Computed values

| crystal | system | theory | remark | result |
|---|---|---|---|---|
| amorphous SiO2 with 4.1 OH per nm² | reaction [C7H17NO2Si]H* + Hf(NMe2)4 → [C7H17NO2Si]Hf(NMe2)3* + HNMe2 (Hf(NMe2)4 = tetrakis(dimethylamido)hafnium) at a full inhibitor layer of (3-aminopropyl)triethoxysilane (bound by APTES + H* → SiC7H18NO2* + C2H6O; 1.4 per nm²), less one molecule per cell,, 1.45 nm² cell, gas at 10 Pa | transition-state theory on ωB97M-V//r2SCAN+rVV10 | not checked against measurements; one patch of a glass that a learned potential made; other bonds change too; the slab has a lower form; with estimated vibrations | log10 of the site-normalised net rate (s⁻¹) at 150 °C, parallel reactions not considered -2.4; log10 of the site-normalised net rate (s⁻¹) at 250 °C, parallel reactions not considered -2.9; log10 of the site-normalised net rate (s⁻¹) at 350 °C, parallel reactions not considered -3.3 |
| a-Si3N4 slab terminated by NH2 (4.3 nm⁻²) and NH (4.3 nm⁻²) | reaction [C2H4S2]H* + MoO2Cl2 → [C2H4S2]MoO2Cl* + HCl at a full inhibitor layer of 1,2-ethanedithiol (bound by ethanedithiol + NH2* → C2H5S2* + NH3; 3.4 per nm²), 10 Pa gas pressure, 1.16 nm² cell | transition-state theory on r2SCAN+rVV10 | not checked against measurements; its edge-sharing tetrahedra may be unusually reactive; one patch of a glass that a learned potential made; the reference layer relaxed to a lower form; the slab has a lower form; with estimated vibrations | log10 of the site-normalised net rate (s⁻¹) at 250 °C, parallel reactions not considered -2.8; log10 of the site-normalised net rate (s⁻¹) at 400 °C, parallel reactions not considered -2.3; log10 of the site-normalised net rate (s⁻¹) at 550 °C, parallel reactions not considered -2.0 |